Computed values

[GGA-PBEsol] RbAgY2F8 in P2/m, 1 + 1 superlattice: average distance between Rb and its 6 nearest neighbours = 2.753 angstrom, average distance between Ag and its 6 nearest neighbours = 2.519 angstrom